HSE06-D3(BJ)//r2SCAN+rVV10 with a ωB97M-V cluster correction gives the reaction O-SiH(NMe2)2* + glycol → O-SiH(NMe2)(OCH2CH2OH)* + HNMe2 (co-reactant's ligand exchange; following O-H* + SiH(NMe2)3 → O-SiH(NMe2)2* + HNMe2; the grafted Si is bonded to one O of the surface) on (101) surface of α-cristobalite SiO₂ with 4.9 Q³ silanols per nm² (1.63 nm² cell) (remark: r2SCAN+rVV10 missed its lab check on barriers) an activation energy from the adsorbed state of 0.94 eV, a TS energy relative to isolated reactants of -0.04 eV and a reverse activation barrier Ea,r with respect to the adsorbed products of 1.26 eV.

r2SCAN molecular dynamics predicts that the recoil ejection of HfBr from the surface of originally bare monoclinic HfO₂(-111) to which HBr has been added at 0.8 per nm² (kick along the outward normal to the group HfBr as a whole with ligands that it shared with its neighbours, which has 6 Hf-O and 2 Br-Hf bonds to the surface and whose Hf lies 2.03 Å below the highest atom, 1.31 nm² cell at 0 K, one trajectory after a recoil of 22.89 eV, the departing fragment being the kicked atoms with any ligands that hung on them, less any that have broken away) has a normal kinetic energy of the departing fragment at 13.3 fs of 20.66 eV, a normal kinetic energy of the departing fragment at 26.8 fs of 17.40 eV, a normal kinetic energy of the departing fragment at 40.3 fs of 14.62 eV, a normal kinetic energy of the departing fragment at 56.8 fs of 11.95 eV, a normal kinetic energy of the departing fragment at 74.8 fs of 9.04 eV and a normal kinetic energy of the departing fragment at 94.3 fs of 7.26 eV.